{"formula": "CdKPO4", "sg": "I-4", "xc": "WC", "volume per atom [Å^3/atom]": 17.9}
{"formula": "SbGaO3", "sg": "Pcca", "xc": "r2SCAN", "volume per atom [Å^3/atom]": 13.4}
{"formula": "Au2CeSi2", "sg": "I4/mmm", "xc": "PBEsol", "density of electronic states g(E) within roughly 0.2 eV on either side of the Fermi level [states/eV per atom]": 1.674, "spin polarization around the Fermi energy [%]": 71.65, "largest atomic spin magnetic moment [μ_B]": 0.550, "measured": "ordered moment = 1.29 μB (for Ce, neutron diffraction)"}
{"formula": "Sn2In4TeS", "sg": "I-4", "xc": "HSE06", "calculated minimum vertical band gap [eV]": 0.175}